Computed values

Crystal  Symmetry  Case  Method  Remark  Result
ZrSnCl6  R-3  +0.8% strain applied along the [0001] axis  DFT-HSE06  -  volume per atom 29 Å^3/atom
WRu2Ni  I4/mmm  -  SevenNet-0 (machine-learned potential)  -  B0 286 GPa
ZnHgSSe  R3m  -  DFT-PBEsol  -  elastic stiffness constant C44 18.54 GPa; polycrystalline Poisson's ratio ν (Hill average) 0.349; polycrystalline longitudinal sound velocity 3.662 km s⁻¹; vt (polycrystal) 1.764 km s⁻¹; ΘD (elastic) 205.2 K
H2InIBr4  P1  -  HSE06+D3(BJ)  -  E_f -0.7 eV per atom
Cu4PtMg  F-43m  -  DFT-PBEsol  without LO-TO splitting  highest Γ-point phonon frequency 362 cm^-1
aluminum monoxycarbide  I-42d  +2% strain applied along the [100] axis  PET-OMAD-S (machine-learned potential)  -  strain energy 1.352 meV/atom; σ_uniaxial (tensile > 0) 1.958 GPa
HgMg3S4  P-43m  under biaxial strain of +1% in the (110) plane  DFT-r2SCAN  -  density 3.520 g/cm^3; average nearest-neighbor distance ⟨dNN⟩ 2.471 Å; minimum distance from S to its nearest neighbors 2.456 Å; largest S–ligand distance in the first coordination shell 2.575 Å; lattice strain Δd/d0 of the (110) planes -0.917 %
RuNb2Ta2  I4/mmm  -  DFT-r2SCAN  -  density of states N(E) averaged over approximately EF ± 0.4 eV 0.596 states/eV per atom